## gas-phase abstraction pathway from RhH(PF3)4 + O to Rh(PF3)4 + OH
ωB97X-D3(BJ) results
Rh-H distance (reacting bond in the first reactant): 1.59 Å
Rh-H Mayer bond order (reacting bond in the first reactant): 0.77
Hirshfeld charge on the Rh in the first reactant: -0.02 e

## abstraction transition state of RhH(PF3)4(g) + H(g) → Rh(PF3)4(g) + H2(g), doublet PES
ωB97X-D3(BJ) results
Rh-H distance (breaking bond): 1.61 Å
Rh-H Mayer bond order (breaking bond): 0.70
H-H distance (forming bond): 1.66 Å
H-H Mayer bond order (forming bond): 0.07

## the gas-phase protolysis RhH(CO)4 + CH3SH → Rh(CH3S)(CO)4 + H2
ωB97X-D3(BJ) results
Rh-H distance (reacting bond in the first reactant): 1.58 Å
Rh-H Mayer bond order (reacting bond in the first reactant): 0.78
Hirshfeld charge on the Rh in the first reactant: 0.16 e
H-S distance (reacting bond in the second reactant): 1.34 Å
H-S Mayer bond order (reacting bond in the second reactant): 0.98